Computed values

When triclinic SrPd$_2$Sn$_2$ in P$\bar{1}$ is calculated with HSE06, the density of electronic states g(E) within roughly 0.4 eV on either side of the Fermi level is 0.331 states/eV per atom. When monoclinic Ta$_2$ZrCN$_2$ in Pm is calculated with r2SCAN, the density of electronic states g(E) within roughly 0.4 eV on either side of the Fermi level is 0.424 states/eV per atom and the frequency of the highest optical mode at Γ in the computed cell is 725.5 cm⁻¹. When La2Co4SbAs3 in Amm2 is calculated with PBEsol+SOC, the density of electronic states g(E) within roughly 0.4 eV on either side of the Fermi level is 0.747 states/eV per atom, the maximum spin magnetic moment on a single atom is 0.822 μB and the maximum on-site orbital magnetic moment (absolute value) is 0.063 μB. When TaWV2Ge2 in P4mm is calculated with r2SCAN+D3(BJ), the density of electronic states g(E) within roughly 0.4 eV on either side of the Fermi level is 0.609 states/eV per atom. We ran PBEsol on orthorhombic YPt$_2$Pd in Cmmm and found that its density of electronic states g(E) within roughly 0.4 eV on either side of the Fermi level is 0.674 states/eV per atom. We ran AM05 on Mn2FeCoHfZrSi4 in P2 and found that its density of electronic states g(E) within roughly 0.4 eV on either side of the Fermi level is 0.743 states/eV per atom, its spin polarisation in the vicinity of the Fermi level is -31.93 % and its maximum spin magnetic moment on a single atom is 2.116 μB. We ran r2SCAN-L on La2Rh4NiPtB2 in I4/mmm and found that its density of electronic states g(E) within roughly 0.4 eV on either side of the Fermi level is 0.237 states/eV per atom and its mixing enthalpy with respect to P4/mmm LaRh$_2$PtB and P4/mmm LaRh$_2$NiB is -1.661 meV atom⁻¹. We ran GAM on tetragonal YAg$_4$Zn$_2$ in I4/mmm and found that its density of electronic states g(E) within roughly 0.4 eV on either side of the Fermi level is 0.474 states/eV per atom. When IrC2 in Immm is calculated with LDA, the density of electronic states g(E) within roughly 0.4 eV on either side of the Fermi level is 0.344 states/eV per atom. When tetragonal W$_3$Li$_2$ in I4/mmm is calculated with PBEsol, the density of electronic states g(E) within roughly 0.4 eV on either side of the Fermi level is 0.827 states/eV per atom and the frequency of the highest optical mode at Γ in the computed cell is 441.6 cm⁻¹. When monoclinic TaWMo$_4$ in C2/m is calculated with PBEsol, the density of electronic states g(E) within roughly 0.4 eV on either side of the Fermi level is 0.501 states/eV per atom and the frequency of the highest optical mode at Γ in the computed cell is 278.1 cm⁻¹. We ran r2SCAN+SOC on V4WRu in P4/mmm and found that its density of electronic states g(E) within roughly 0.4 eV on either side of the Fermi level is 0.683 states/eV per atom. When tetragonal Mn$_2$Au$_3$Cu in P4/mmm is calculated with HSEsol (remark: doubtful: it relaxed to a cell whose proportions differ from the given one's by over 8%), the density of electronic states g(E) within roughly 0.4 eV on either side of the Fermi level is 0.278 states/eV per atom and the maximum spin magnetic moment on a single atom is 4.510 μB. When orthorhombic ordered Pd$_2$Ag$_2$Al$_{0.5}$Ga$_{0.5}$ in Cmmm is calculated with vdW-DF-cx, the density of electronic states g(E) within roughly 0.4 eV on either side of the Fermi level is 0.272 states/eV per atom. When orthorhombic ordered Ta$_{0.5}$Nb$_{1.5}$Ru in Amm2 is calculated with PBEsol, the density of electronic states g(E) within roughly 0.4 eV on either side of the Fermi level is 0.861 states/eV per atom, the Hill-averaged shear modulus G$_H$ is 65.64 GPa, the isotropic Young's modulus in the Voigt–Reuss–Hill (VRH) scheme is 180.3 GPa, the frequency of the highest optical mode at Γ in the computed cell is 251.6 cm⁻¹, the mixing enthalpy with respect to I4/mmm Ta$_2$Ru and I4/mmm Nb$_2$Ru is -2.017 meV atom⁻¹ and the ν (Hill average) is 0.373. We ran r2SCAN+D3(BJ) on tetragonal Ti$_2$VCu in P4$_2$/mmc and found that its density of electronic states g(E) within roughly 0.4 eV on either side of the Fermi level is 0.959 states/eV per atom.